Computed values

Crystal & Space group & Case & Method & Calculated minimum direct band gap [eV] \\
\hline
GeSi$_2$O$_6$ & C222, #21 & +1.6% axial strain in the [001] direction & GLLB-SC & 7.686 \\